With rev-vdW-DF2, we obtain for Cu(acac)2* → Cu(CH₃C(O)CHC(CH₂)O)(acac)* + H* on θ-CuAl₂(001)-Al/CH₃CH(CH₂)CH₃ (1.6 CH₃CH(CH₂)CH₃ per nm²) (1.83 nm² cell, acac: acetylacetonate) (remark: this method missed its lab check on clean surfaces' barriers; the surface itself rearranges; a bond is so stretched that an adsorbate may be little more than its pieces; the layer rearranges into a lower form than its reference; an adsorbed state may be short-lived; it may split as it lands; counts from the reactant's rearranged layer) an activation barrier from the adsorbed reactant of 1.01 eV.

Calculations on Ni(CH₃N(CH₂)CH₂CH₂N(CH₃)CH₃)Cl₂(ad) → NiCl₂(ad) + CH₃N(CH₂)CH₂CH₂N(CH₃)CH₃(ad) on NiAl(100) (Al-terminated) with optB88-vdW//rev-vdW-DF2 (remark: the same calculation in rev-vdW-DF2 missed its lab check) yield an activation barrier from the adsorbed reactant of 0.83 eV.

With r2SCAN+rVV10//rev-vdW-DF2, we obtain for the reaction Co(tmeda)Cl2* → Co(tmeda)Cl* + Cl* on Co/Si-terminated CoSi(100) precovered with 5.1 CH3 per nm² (1.56 nm² cell, tmeda: tetramethylethylenediamine) (remark: the same calculation in rev-vdW-DF2 missed its lab check on clean surfaces' barriers; the energy of spin polarization is rev-vdW-DF2's; the barrier may be too high, as the path starts above the reactants' lowest state; the slab's lower magnetic state isn't used; may be off by tenths of an eV, from the treatment of spin) an activation barrier from the adsorbed reactant of 1.01 eV.

Calculations on the elementary step SiCl₂CH₂CHCH₂* → CH₂CHCH₂* + SiCl₂* on CoSi₂(110) with mixed Co/Si termination with r2SCAN+rVV10//rev-vdW-DF2 (remark: the same calculation in rev-vdW-DF2 missed its lab check) yield an activation barrier from the adsorbed reactant of 1.13 eV.